First-principles data

| Crystal | Space group | Method | Result | observed |
|---|---|---|---|---|
| galena (PbS) | Fm-3m | PBE+D3 | bulk modulus 58 GPa | bulk modulus = 52.9 GPa |
| MgCu2-type GdAl2 | - | PBE0 | volume 20.5 Å³/atom | - |